r2SCAN meta-GGA predicts that Fe substituting for V (site 2 of 2) in V2Ir3Pt3 (P-6m2) (1 in 6) (remark: doubtful: the cells may be in different spin or electronic states, so their differences needn't come from the stated change) has a density of states within about 0.4 eV of the Fermi level of 0.740 states/eV per atom. r²SCAN+rVV10 predicts that Pb substituting for V in ilmenite-type CuVO3 (R-3) (1 in 8) has a net spin moment of the cell of 1 μB and a largest spin moment on one atom of 0.319 μB. DFT (PBEsol) gives Na2SnICl3 (Amm2, no. 38) a longitudinal speed of sound in a polycrystal of 2.897 km/s, a transverse speed of sound in a polycrystal of 1.561 km/s and an elastic Debye temperature of 169.9 K. SOGGA predicts that N-site As (next to 6 Ta) in Ta2WMoN4 (P3m1, no. 156) (substituted fraction x = 1/16) (remark: doubtful: it includes the strain energy of another functional's geometry) has a substitution energy of 5.61 eV. r2SCAN meta-GGA gives Rh12TiAl3 (Fmm2, no. 42) a volume of 13.8 Å³/atom. DFT (PBEsol) gives Co-site Ru (8-fold site) in MnCo4Ga3 (R-3m, no. 166) (substituted fraction x = 1/16) (remark: doubtful: the average over energy may be far from the value at the Fermi level itself, and can even change the other way) a density of states within about 0.4 eV of the Fermi level of 0.618 states/eV per atom and a spin polarisation near the Fermi level of 30.66 %. r2SCAN meta-GGA predicts that a (100) film of Pd8SbTe2 (about 7 Å thick (on the ordered crystal's own axes), with S for the outermost Te) has a density of states within about 0.2 eV of the Fermi level of 0.434 states/eV per atom. DFT (PBEsol) predicts that B-site C (site 2 of 2) in Co5NiB2 (Pmn2_1, no. 31) (substituted fraction x = 1/8) has a lattice constant a of 6.537 Å, a lattice constant b of 5.085 Å, a lattice constant c of 4.332 Å, a mean distance from the doped site to its 8 nearest neighbours of 2.040 Å and a change in volume per atom of -0.359 %. SCAN+rVV10 predicts that Hf3ZrMo4Si4 (Pm) has a density of states within about 0.4 eV of the Fermi level of 0.413 states/eV per atom. DD-RSH-CAM predicts that CaTiF6 (R-3m) has a calculated band gap of 10.60 eV. r2SCAN meta-GGA predicts that CoNiMn2 (P4/mmm, no. 123) has a volume of 12.0 Å³/atom. DFT (PBEsol) predicts that a neutral Mo vacancy (site 3 of 3) in V3Mo5N8 (P-3m1, no. 164) (relative to the pure elements, supercell of 32 atoms) has a formation energy of 1.77 eV. r²SCAN+SOC gives Mg-site Pb in BaMgAg (Pnma, no. 62) (substituted fraction x = 1/8) a density of states within about 0.4 eV of the Fermi level of 0.600 states/eV per atom. r2SCAN meta-GGA predicts that Zn-site Cu in Ca3Ni7Zn2 (C2/m, no. 12) (substituted fraction x = 1/6) has a lattice constant a of 8.752 Å, a lattice constant b of 5.052 Å, a lattice constant c of 8.490 Å, a mean distance from the doped site to its 6 nearest neighbours of 2.445 Å and a change in volume per atom of -0.474 %. HSE06 hybrid DFT predicts that PtZn3 (Pmmn, no. 59) has a density of states within about 0.4 eV of the Fermi level of 0.227 states/eV per atom. r²SCAN+D3(BJ) gives Hf2ZrVSe8 (P2/m) a density of states within about 0.4 eV of the Fermi level of 0.267 states/eV per atom, a spin polarisation near the Fermi level of 59.42 % and a largest spin moment on one atom of 1.508 μB. r2SCAN meta-GGA gives the (11-20) surface of Ba6Pd2Zn (P-31m) (7.9 Å film) a surface energy of 0.45 J/m2. vdW-DF-cx gives ordered Sn0.4Ge0.6Te (Cm, no. 8) a calculated band gap of 0.28 eV. PET-OMat-S (machine-learned potential) predicts that IrPt4 (I4/m, no. 87) has a volume of 15.4 Å³/atom. r2SCAN meta-GGA predicts that V9Mo2 (C2/m, no. 12) has a volume of 13.7 Å³/atom. DFT (PBEsol) predicts that a (101) thin film of Y5RuAg4 (~10 Å thick, indexed on the ordered crystal's axes, outermost Ag replaced by Au) has a mean distance to the nearest neighbour of 2.918 Å, a height between the outermost atoms of 9.547 Å and a distance from a replaced site to the nearest atom of the rest of the film of 2.900 Å. HSE06 hybrid DFT gives a neutral Cu vacancy (site 2 of 2) in RhCu2In (I-4m2) (32-atom cell, from the pure elements) (remark: doubtful: it includes the strain energy of another functional's geometry) a formation energy of 0.87 eV. HSE06 hybrid DFT predicts that S-site O in Zr4CuSe4S4 (I-4m2, no. 119) (substituted fraction x = 1/8) has a density of states within about 0.4 eV of the Fermi level of 0.271 states/eV per atom. HSE06 hybrid DFT predicts that the (010) facet of BaCuSbSe3 (P2_1/m, no. 11) (film thickness 6.2 Å) has a calculated band gap of 1.35 eV.